[r2SCAN+rVV10] clean C54-TiSi2(001), surface Ti atom (bonded to 8 Si, and to S of the adsorbate; level with the adsorbate-free surface's top heavy atom) beside intact adsorbed thiophene, coverage = 0.64/nm2 (remark: the thin slab distorts; the surface is metastable, as it has a lower form): shortest Ti–Si bond = 2.58 Å, largest bond length d(Ti–Si) = 3.00 Å, r(Ti_surf–S_ads) = 2.65 Å